{"compound": "C2CoLa", "space_group": "Cc", "method": "DFT (r2SCAN)", "lattice constant a [Å]": 5.464, "lattice constant b [Å]": 5.466, "lattice constant c [Å]": 7.400}
{"compound": "Rh3V2", "space_group": "Immm", "method": "DFT (r2SCAN)", "lattice constant a [Å]": 2.729, "lattice constant b [Å]": 3.555, "lattice constant c [Å]": 13.95, "density [g/cm³]": 10.07, "mean distance to the nearest neighbour [Å]": 2.579, "shortest distance between two atoms [Å]": 2.553}
{"compound": "HfIrCoIn", "space_group": "F-43m", "method": "DFT-PBEsol", "lattice constant a [Å]": 6.327, "density [g/cm³]": 14.28, "mean distance to the nearest neighbour [Å]": 2.739, "mean distance from In to its 8 nearest neighbours [Å]": 2.739}
{"compound": "AlAsGa2N2", "space_group": "P3m1", "system": "S dopant on an As site (next to 1 Al and 3 Ga), 12.5% S substitution", "method": "DFT (r2SCAN)", "lattice constant a [Å]": 3.401, "lattice constant c [Å]": 17.10, "mean distance from the doped site to its 4 nearest neighbours [Å]": 2.341, "change in volume per atom [%]": -0.267}
{"compound": "In6Pt", "space_group": "P4/mmm", "system": "Pd dopant on a Pt site, 1 in every 4 substituted", "method": "DFT (r2SCAN)", "lattice constant a [Å]": 4.556, "lattice constant c [Å]": 8.264, "mean distance from the doped site to its 8 nearest neighbours [Å]": 2.795, "change in volume per atom [%]": 0.149}
{"compound": "Ta4W3Ir", "space_group": "Pmmm", "system": "Hf substituting for Ta (next to 8 W), 12.5% Hf", "method": "DFT (r2SCAN)", "lattice constant a [Å]": 3.246, "lattice constant b [Å]": 4.561, "lattice constant c [Å]": 9.051, "mean distance from the doped site to its 8 nearest neighbours [Å]": 2.822, "change in volume per atom [%]": 0.847}
{"compound": "BaCa2Mg9", "space_group": "C2/m", "method": "DFT (r2SCAN)", "lattice constant a [Å]": 10.87, "lattice constant b [Å]": 6.280, "lattice constant c [Å]": 10.74}
{"compound": "1T-HfTe2", "method": "r²SCAN+D3(BJ)", "lattice constant a [Å]": 3.967, "lattice constant c [Å]": 6.758, "density [g/cm³]": 7.820, "mean distance to the nearest neighbour [Å]": 2.878, "mean distance from Hf to its 6 nearest neighbours [Å]": 2.878, "experimental value": "a = 3.95, c = 6.66 Å (hexagonal)"}